Computed values

When the reaction Ge-O-H* + SiH3(NiPr2) → Ge-O-SiH3* + HNiPr2 (next cycle's ligand exchange; following O-H* + GeCl4 → O-GeCl3* + HCl and then O-GeCl3* + H2O → O-GeCl2(OH)* + HCl and then O-GeCl2(OH)* + H2O → O-GeCl(OH)2* + HCl and then O-GeCl(OH)2* + H2O → O-Ge(OH)3* + HCl; the grafted Ge is bonded to one O of the surface) on hydroxylated α-cristobalite SiO2(101) (single silanols, 4.9 OH/nm²) (1.63 nm² cell) is calculated with rev-vdW-DF2//r2SCAN+rVV10 (remark: not checked against measurements), the adsorption energy before reaction (negative if bound) is -0.92 eV, the reaction energy (from the separated reactants to the separated products) is -0.44 eV, the reaction energy (from the separated reactants to the separated products, at the best site found) is -0.70 eV, the reaction energy (from the separated reactants to the adsorbed products, before desorption) is -1.06 eV and the desorption energy of the gaseous product is 0.62 eV. We ran HSE06-D3(BJ)//r2SCAN+rVV10 on the ligand transfer F* + Hhfac → hfac* + HF, which hands hfac to a top Si atom (originally bonded to 3 N and 1 F) on β-Si3N4(0001) with 6.0 F and 6.0 NH per nm² (1.50 nm² cell) (remark: not checked against measurements) and found that its adsorption energy before reaction (negative if bound) is -0.51 eV, its reaction energy (from the separated reactants to the adsorbed products, before desorption) is 0.45 eV and its reaction energy (from the separated reactants to the separated products, in the surface's lowest form found) is 0.63 eV. When the etch step (*Ge)GeHF2 + H2O(g) → *GeH + GeHF2(OH)(g) (H2O breaking the last Ge-Ge back bond) on Ge(111) surface with each topmost Ge atom bonded to one H atom (1.25 nm² cell) is calculated with rev-vdW-DF2//r2SCAN+rVV10 (remark: not checked against measurements), the adsorption energy before reaction (negative if bound) is -0.26 eV, the reaction energy (from the separated reactants to the separated products) is 0.36 eV, the reaction energy (from the separated reactants to the adsorbed products, before desorption) is 0.18 eV and the desorption energy of the gaseous product is 0.18 eV. When the reaction SiF4(g) → SiF3* + F* (dissociative adsorption; SiF3 goes to the Si rest atom and F to the Si adatom) at an adatom and the nearest rest atom (bare Si and bare Si) on clean Si(111) (2×2) reconstructed with adatoms (1.54 nm² cell) is calculated with rev-vdW-DF2//r2SCAN+rVV10 (remark: not checked against measurements), the adsorption energy before reaction (negative if bound) is -0.26 eV and the reaction energy (from the separated reactants to the product) is -1.64 eV.